| compound | symmetry | system | functional | remark | result |
|---|---|---|---|---|---|
| orthorhombic RuIrSr | #74 | - | SevenNet-0 (machine-learned potential) | - | lowest zone-centre optic mode frequency (negative when imaginary) -155.1 cm⁻¹ |
| orthorhombic CS2 | #64 | - | GW (G0W0 from r²SCAN) | - | calculated min. direct gap 6.225 eV |
| Sc8Te3Se9 | C2 | - | SCAN+rVV10 | doubtful: it includes the strain energy of another functional's geometry | formation energy from the elements -1.78 eV/atom |
| orthorhombic FeScSi | #62 | - | r2SCAN | - | N(E) within ~0.4 eV of EF 0.948 states/eV per atom |
| tetragonal Ca4SbS2Cl | #139 | at the lattice parameters of Ca4AsS2Cl | PET-OMAD-S (machine-learned potential) | - | C44 21.02 GPa; Voigt-Reuss-Hill Poisson ratio ν_VRH 0.276; vL (polycrystal) 5.662 km s⁻¹; polycrystalline transverse sound velocity 3.149 km s⁻¹; elastic Debye temperature θD 364.3 K |
| monoclinic VCrCa2O6 | #12 | at the lattice parameters of Ca2CrTaO6 | PBEsol+DMFT | - | largest long-lived d-shell local moment in the paramagnetic state 2.897 μ_B; maximum instantaneous local moment of a d shell 3.076 μ_B |
| triclinic C12H10As2Te2 | #1 | - | rVV10 | doubtful: it relaxed to a cell whose proportions differ from the given one's by over 8% | average electron effective mass 2.11 mₑ |
| BaNiPdP4 | I-4m2 | -1% uniaxial strain along [100] | MS0 | - | calculated energy band gap 0.00 eV |